First-principles data

Q: What does PBE+U give for BaPbTi2O6 in Pmm2 (on the lattice of BaPbZr2O6) (remark: doubtful)?
A: The electron band mass is 1.04 mₑ.

Q: What does PBEsol give for molybdenum (Mo) in Im3̄m (+2.4% biaxial strain parallel to (001))?
A: The electronic density of states near the Fermi level (within about 0.2 eV) is 0.646 states/eV per atom, the ⟨v_F⟩ is 7.610 10⁵ m/s, the E(ε) − E(0) is 29.13 meV atom⁻¹ and the half-trace of the in-plane stress tensor (compression negative) is 12.07 GPa.